Calculated properties

1. AgSnF₅ [C2/c]: r2SCAN shifted to the HSE06 gap n(0) 1.50, clamped-ion dielectric permittivity ε(∞) 2.26, 589 nm refractive index 1.52, static electronic birefringence 0.049, birefringence (λ = 589 nm) 0.060, Abbe's number 35
2. Sr3Cu3Zn8 [Immm]: r2SCAN meta-GGA hyperbolic bandwidth 0.00 eV, interband ε_2 averaged over 800–2500 nm 29
3. Ba₂CdF₆ [Immm]: r2SCAN meta-GGA closest Cd–F contact distance 2.34 Å, closest Ba–F contact distance 2.62 Å
4. CaSnS₃ [Pnma]: r2SCAN meta-GGA conduction-band effective mass 0.59 m0
5. C₃₆H₃₈N₄O₂ [C2]: r2SCAN+rVV10 shifted to the HSE06 gap n (λ = 589 nm, E at 38° to c) 1.63, n(589 nm) at 18° from the a axis 1.95, n_b(589 nm) 2.01
6. C₁₂H₁₂CdN₄O₅S [P1̄]: r2SCAN+rVV10 conduction-band effective mass 8.80 m0
7. TlCeCoF₆ [P3̄1c]: r2SCAN+U site-resolved magnetic moment (Ce) 0.94 μ_B, site-resolved magnetic moment (Co) 2.65 μ_B
8. Li3Sc2USe6 [C2/m]: r2SCAN meta-GGA electron DOS mass m_de 1.2 m0, effective density of states in the conduction band at 300 K 3.2e+19 cm⁻³, energy offset of the next same-spin conduction band 0.27 eV, m_h* 11 m0, valence-band density-of-states effective mass 12 m0, effective DOS N_v (T = 300 K) 1e+21 cm⁻³
9. CaNi₄Ga [Cmmm]: r2SCAN meta-GGA lightness in the CIE L*a*b* color space 82, CIELAB red-green coordinate a* 0.00, b* value 5, metric chroma C*_ab 5
10. Cs₂Li₂CdF₆ [C2/m]: r2SCAN meta-GGA distance to the convex hull 64 meV atom⁻¹, E_coh 3.85 eV atom⁻¹, D_calc 4.41 g/cm3
11. LiSrRu₂O₈ [C2/m]: r2SCAN meta-GGA Ru 4d PDOS per atom integrated over occupied states 5.3, E_F-referenced center of mass of the occupied Ru 4d partial DOS -6.48 eV, O 2p PDOS per atom integrated over occupied states 4.8, E_F-referenced center of mass of the occupied O 2p partial DOS -4.15 eV
12. Sr₃Cr₂MoO₉ [P3̄m1]: r2SCAN+U electron DOS mass m_de 5.7 m0, effective density of states in the conduction band at 300 K 3.4e+20 cm⁻³, energy offset of the next same-spin conduction band 0.08 eV, m_h* 4.0 m0, valence-band density-of-states effective mass 13 m0, effective DOS N_v (T = 300 K) 1.2e+21 cm⁻³